- WZnGa₂ intermetallic (space group I4̄m2, tetragonal): r2SCAN volume per atom 15 Å³/atom
- Pd2BiTe3 (space group P-3m1): HSE06 ΔE_f -0.4 eV per atom
- C2MgN2Se2 (space group P21/c): HSE06+D3 calculated smallest valence-to-conduction band gap at the same k-point 4.443 eV
- Au₂InSn intermetallic (space group Pmmn, orthorhombic), starting from the P21/m structure: r2SCAN volume per atom 23 Å³/atom
- LaPtGa2 (space group Cmmm): rMS-RPBEl ΔE_f -0.9 eV per atom
- WNb₁₀ intermetallic (space group C2/m, monoclinic): PET-OMat-S (machine-learned potential) bulk elastic modulus 177 GPa
- Ir3Ni2Cu (space group P4mm): PBEsol ΔE_f 0.1 eV per atom
- LaIrAg intermetallic (space group Imma, orthorhombic): HSE06 calculated electronic band gap 0.0 eV